Computed values

dehydrogenation of CH3CH2OH* to CH3CH2O* by adsorbed N,N'-dimethylacetamidinate to form the adsorbed amidine on Ru(0001), HMe-amd: N,N'-dimethylacetamidine, Me-amd: N,N'-dimethylacetamidinate
functional: rev-vdW-DF2
remark: not checked against measurements
energy of reaction with all species adsorbed separately: -0.40 eV

splitting of chemisorbed Mo(CH2CHCHCH2) into a molybdenum adatom and adsorbed CH2CHCHCH2 on Mo(110)
functional: rev-vdW-DF2
remark: this method puts whole depositions too far uphill
energy of reaction with all species adsorbed separately: 0.05 eV